r2SCAN gives an N dangling bond (backed by three Ga) with added F near the interface of SiO2 on the polar faces of GaN (1.1 Å into the GaN from interface 2, the N face, (000-1), of GaN against SiO2) (remark: one site in one model; a lower structure may be missing; the passivant doesn't stay bonded at the defect; the defect moves or rebonds away from this site; the same calculation in HSE06 missed its lab check) an ε(0/-2) − E_VBM, GaN of 1.69 eV.
TASK gives a Ga vacancy near the interface of a HfO2 layer on a GaN(0001) substrate (6.1 Å into GaN from interface 1, Ga-polarity (0001) face of GaN touching HfO2, 4 bonds to N) (remark: one site in one model; a metastable level in HSE06; the defect moves or rebonds away from this site; the same calculation in HSE06 missed its lab check) an ε(+3/+2) − E_VBM, GaN of 0.56 eV.
HSE06 predicts that Ga substituting for Al near the interface of Al2O3 on GaN(0001) (depth 4.9 Å in a-Al2O3 from interface 2 with the N face (000-1) of GaN, site with 5 O neighbours) (remark: one site in one model; one charge is only metastable; includes a wider rearrangement of the stack; this method missed its lab check) has an ε(0/-1) − E_VBM, GaN of 5.24 eV, a trap level (0/-1) below EC of GaN of -2.03 eV, a 0/-1 trap level above the valence band edge of amorphous Al2O3 of 6.17 eV and a CTL (0/-1) depth below the a-Al2O3 CBM of -0.74 eV.
HSE06 gives a near-interface H interstitial at Si3N4 on GaN(1-100) (2.2 Å into GaN from interface 2, charge +1 configuration bonded to 1 N, charge -1 configuration bonded to 3 Ga) (remark: one site in one model; one charge is only metastable; its rebonding leaves an atom further out short of a bond; the defect moves or rebonds away from this site; the H stays a proton, with its electrons on the stack's own atoms; this method missed its lab check) an ε(+1/0) − E_VBM, GaN of 3.23 eV, a trap level (+1/0) below EC of GaN of -0.02 eV, a +1/0 trap level above the valence band edge of amorphous Si3N4 of 2.24 eV and a CTL (+1/0) depth below the a-Si3N4 CBM of 2.21 eV.
TASK gives an O vacancy near the interface of Al2SiO5 on GaN(0001) (3.3 Å into the amorphous Al2SiO5 from interface 2, the N face, (000-1), of GaN against Al2SiO5, at a site bonded to 1 Al + 1 Si) (remark: one site in one model; a metastable level in HSE06; a nearby site is lower; a lower state of another sort isn't counted; includes a wider rearrangement of the stack; a lower structure may be missing; the same calculation in HSE06 missed its lab check) an ε(+2/+1) − E_VBM, GaN of 2.92 eV.
TASK gives a Ga vacancy near the interface of pseudomorphic Al0.5Ga0.5N on GaN(0001) (6.0 Å into the Al0.5Ga0.5N from interface 2, the N face, (000-1), of GaN against Al0.5Ga0.5N, at a site bonded to 4 N) (remark: one site in one model; one charge is only metastable; the defect moves or rebonds away from this site; not converged with the cell's size; the same calculation in HSE06 missed its lab check) an ε(+4/+3) − E_VBM, GaN of -0.76 eV.